r2SCAN on r2SCAN+rVV10 geometries predicts that a C atom (bonded to 2 H, N and C; one of 4 alike) of intact adsorbed Zr(NEtMe)4 on distorted form of the adsorbate-free c-TaN(100) surface (coverage 0.65 per nm²) (remark: the thin slab distorts; the surface is metastable, as it has a lower form; the hole is probably overscreened in this small cell) has a Bader atomic charge q(C) in the core-hole final state, hole charge counted of -0.73 e and a Bader electrons gained by the adsorbate upon core-hole creation (overestimates the charge transfer) of 0.56.

optB88-vdW//rev-vdW-DF2 gives the reaction HfCp2Cl2(g) + 11/3 SiH2Cl2(g) → HfSi(s) + 5/3 CpH(g) + 5/3 SiHCl3(g) + SiCl2(g) + 5/6 C2H4(g) + 7/3 HCl(g) (remark: this method missed its lab check, putting depositions too far uphill) a ΔE_elec of reaction of 5.37 eV, a Gibbs reaction energy at 200 °C, all gases at 1 bar each of 3.40 eV, a Gibbs reaction energy at 300 °C, all gases at 1 bar each of 2.99 eV and a Gibbs reaction energy at 400 °C, all gases at 1 bar each of 2.59 eV.

r2SCAN gives an O atom (neighbours Zn at 1.97 Å (which has 4 O), Zn at 1.98 Å (4 O), Zn at 1.99 Å (5 O), In at 2.20 Å (5 O); 2.56 Å from the defect) at interstitial H (charge -1; as H on metal; nearest metals Zn at 1.8 Å, In at 1.9 Å, In at 2.3 Å, Zn at 2.8 Å and Zn at 3.2 Å) in amorphous indium-zinc oxide (1:2 In:Zn) (remark: not checked against measurements; a learned potential made the glass; usually not the lowest form at this charge; includes a lasting rearrangement of the glass; without the cell's charged background, about 0.2 eV higher per unit of positive charge; with the core hole its sign may differ) an initial-state contribution to the O 1s binding energy shift from the average over O atoms in the defect-free film of 0.05 eV and an O 1s BE shift (initial state only, same atom, defective minus pristine) of -0.41 eV.

PBEsol on HSE06 geometries gives a Ta-on-Ga substitution in β-Ga2O3 [C2/m] (charge +1, spin 1/2, on the Ga site with 6 O at a mean 2.00 Å, about Cs symmetry, nucleus: Ta with 6 O at 1.97 to 2.14 Å, part of the defect and with the most spin) (remark: sensitive to the k-mesh) a net spin within the atom's Voronoi cell of 0.465 electrons.